## a Ge dangling bond (backed by two Si and one Ge) near the interface of SiO2 on relaxed Si0.75Ge0.25(001), 1.4 Å into the Si0.75Ge0.25 from interface 1
TASK results
remark: one site in one model; the same calculation in HSE06 failed its lab check on Si and SiC
(0/-1) charge transition level above the VBM of Si0.75Ge0.25: 0.68 eV